{"compound": "Cs2Cu2ZrTe4", "space_group": "P2", "system": "C222 order with 50% unlike pairs", "method": "r²SCAN", "E − E(C222 order, 100% unlike pairs) [meV/atom]": 54.14}
{"compound": "Cs2Cu2HfSe4", "space_group": "P2", "system": "C222 order with 50% unlike pairs", "method": "MACE-MPA-0+D3(BJ) (machine-learned potential)", "E − E(C222 order, 100% unlike pairs) [meV/atom]": 49.22}
{"compound": "K2Ag2TiS4", "space_group": "#3", "system": "C222 ordering, 50% unlike pairs", "method": "HSE06", "remark": "doubtful: it includes the strain energy of another functional's geometry", "E − E(C222 order, 100% unlike pairs) [meV/atom]": 47.29}